wurtzite aluminum nitride, In dopant on an Al site, charge state 0, defect concentration 1×10²⁰ cm⁻³, T = 300 K, within the RTA
functional: r2SCAN + T-matrix and Boltzmann transport
remark: this method missed its lab check
vibrational frequency below which modes carry 50% of the phonon heat flux: 6.4 THz
mean free path below which phonons carry 50% of the heat: 64 nm